NiAl3 in Pnma
functional: DFT-PBEsol
magnetic moment per atom: 0.00 μ_B/atom

TaNiB in Pnma, partner: Al(111)
functional: r2SCAN+rVV10
adhesion energy per unit area on Al(111) calculated with r2SCAN+rVV10: 4.01 J/m²
r2SCAN+rVV10 wetting ratio with Al(111): 1.83
Al(111) interface energy σ_int from r2SCAN+rVV10: 0.92 J/m²

Fm-3m LiBr(100) on I41/a CaMoO4(101), fit 3
functional: r2SCAN+rVV10
work of separation (WoS): 0.451 J/m²
shortest interatomic distance across the interface: 1.92 Å
interface dipole Δ: 0.714 eV

Ta(110) in contact with ZrO2-terminated BaZrO3(001)
functional: r2SCAN+rVV10
remark: this method failed a lab check: a work of adhesion's change between two substrates
interfacial cleavage energy: 1.84 J/m²
work of adhesion (capped at twice the metal surface energy): 1.84 J/m²
equilibrium contact angle: 111 degrees